First-principles data

When the gas-phase reaction GeEt4 → GeHEt3 + C2H4 is calculated with PBE0-D3(BJ) (remark: not checked against measurements), the Δ‡H at 298 K (one step) is 363.1 kJ/mol and the one-step activation entropy at 298 K and 1 bar is 6 J/(mol K).